First-principles data

Within DFT (r2SCAN), CsMnN₂ (cesium manganese nitride) (Fd3̄m) is found to have a crystallographic density D_x of 5.47 g cm⁻³, an energy above the convex hull of competing phases of 71 meV atom⁻¹, an E_coh of 3.70 eV/atom and a D(E_F) of 0.44 per eV per atom.
RaHfTe3 (Pnma) was studied in r²SCAN+rVV10, where its crystallographic density D_x equals 7.46 g cm⁻³, its energy above the convex hull of competing phases equals 47 meV atom⁻¹ and its E_coh equals 4.51 eV/atom.
Within r²SCAN+rVV10, the Rb-Sc-In compound Rb₄Sc₁₉In₁₀ (P3̄m1) (remark: the magnetic order is undecided) is found to have a net magnetization of 0.25 μB per atom.
Within r²SCAN+rVV10, CsOH·3H₂O (P2₁/c) is found to have a shear modulus of 5 GPa and a Young's modulus E of 14 GPa.
KBiO2 (C2/c) was studied in DFT (r2SCAN), where its crystallographic density D_x equals 6.09 g cm⁻³, its energy above the convex hull of competing phases equals -42 meV atom⁻¹ and its E_coh equals 3.70 eV/atom.
A (010)-oriented surface of K-Pd-Au compound K₂PdAu₂ (Cmce) was studied in r²SCAN+rVV10, where its surface energy γ equals 0.41 J/m^2.
A (010)-oriented surface of MoRe₂B (molybdenum rhenium boride) (Cmcm) was studied in DFT (r2SCAN), where its surface energy γ equals 2.96 J/m^2.
Ca₆Bi₂S₉ (calcium bismuth sulfide) (C2/c) was studied in G0W0 with spin-orbit coupling, where its computed energy gap equals 1.68 eV.
LiRb₂SbCl₆ (Fm3̄m) was studied in r²SCAN+rVV10, where its V/N equals 27.2 A^3/atom.
ZrMg₂Ca₂Si₃O₁₂ (I4₁/acd) (ion: Mn2+, site: Mg) was studied in r²SCAN+U, scaled to measurement, where its Mn²⁺ luminescence energy from r2SCAN+U equals 1.69 eV.
A (100)-oriented surface of Rh₅Ge₃ (rhodium germanide) (Pbam) was studied in DFT (r2SCAN) (remark: on (100), nearest to Rh), where its energy of dissociatively adsorbed CH₄ with adjacent fragments, using the r²SCAN functional equals 0.30 eV.
Within r²SCAN+rVV10, Ga₃Al₂O₁₀As (C2/m) is found to have an average electron effective mass of 0.38 m₀.
Within hybrid DFT (HSE06), AgMo₃O₁₀ (silver molybdenum oxide) (P2/c) is found to have a net magnetization of 0.07 μB per atom.
SbI3Br2Cl6 (P-1) was studied in rev-vdW-DF2, where its crystallographic density D_x equals 3.68 g cm⁻³ and its energy above the convex hull of competing phases equals 18 meV atom⁻¹.
Within HSEsol, KAs₃O₆ (P2₁) is found to have a V/N of 19.0 A^3/atom.
Within hybrid DFT (HSE06), ordered ZnTe₀.₁₂₅Se₀.₅S₀.₃₇₅ (P3m1) is found to have a computed direct band gap of 1.28 eV and a computed E_g^SOC of 0.97 eV.
Within DFT (r2SCAN), CoSbS₃ (R3̄) is found to have a bulk modulus B of 30 GPa.
Mg2Ti3O2N3 (I4/mmm) was studied in DFT (r2SCAN), where its shear modulus equals 165 GPa and its Young's modulus E equals 399 GPa.
Within DFT-PBEsol, ZrSiO (P4/nmm) is found to have a net magnetization of 0.00 μB per atom.
Within DFT (r2SCAN), the Ba-Cu-Ag compound Ba₄Cu₅Ag (C2/m) is found to have a shear modulus of 9 GPa and a Young's modulus E of 24 GPa.
MgMnMo₃O₈ (magnesium manganese molybdenum oxide) (P6₃mc) was studied in r²SCAN+U, where its max. atomic moment equals 3.99 Bohr magnetons, its μ_0M equals 0.00 T and its energetic preference for ferromagnetism over the lowest-lying alternative ordering equals -6 meV per magnetic atom.
Within HSEsol, ZrAl4C4 (P-3m1) is found to have a formation energy per atom of -0.37 eV/atom.
In3GaSnSe3S (Pa-3) was studied in a learned potential, on slabs that it relaxed and DFT didn't, where its average surface energy of the equilibrium crystal shape from slabs relaxed with a machine-learned potential rather than DFT equals 0.70 J/m^2, its area fraction of the dominant facet family in the Wulff shape (MLIP-relaxed slabs, no DFT relaxation) equals 44 %, its flatness of the equilibrium crystal shape from slabs relaxed with a machine-learning potential rather than DFT equals 1, its elongation of the Wulff construction from slabs optimized with a machine learning interatomic potential but not with DFT equals 1 and its sphericity Ψ of the Wulff construction from slabs optimized with a machine-learned interatomic potential and not with DFT equals 0.96.
mercury (P6/mmm) (no spin) was studied in DFT (r2SCAN), where its crystallographic density D_x equals 12.62 g cm⁻³, its E_coh equals 0.46 eV/atom and its D(E_F) equals 0.274 per eV per atom. As measured, Hg (rhombohedral, R-3m) has a density of 14.26 g/cm³. As measured, Hg (solid, R-3m) has a cohesive energy of 0.694 eV per atom (at melting point).